{"formula": "In_P near the Al2O3/InP(001) interface with In termination of the InP", "case": "1.1 Å into the InP from interface 2, the lower cation-terminated (001) face of InP against Al2O3, at a site bonded to 4 In", "xc": "DFT-HSE06", "remark": "one site in one model; a metastable level; includes a wider rearrangement of the stack; this method missed its lab check", "thermodynamic charge transition level ε(+4/+3) referenced to the InP valence band maximum [eV]": 0.13, "distance below the InP CBM of the Fermi level at which charge states +4 and +3 have equal formation energy [eV]": 1.20, "(+4/+3) charge transition level above the a-Al2O3 VBM [eV]": 1.43, "trap depth below the conduction band of amorphous Al2O3, +4/+3 transition [eV]": 4.01, "thermodynamic charge transition level ε(+3/+2) referenced to the InP valence band maximum [eV]": 0.10, "distance below the InP CBM of the Fermi level at which charge states +3 and +2 have equal formation energy [eV]": 1.23}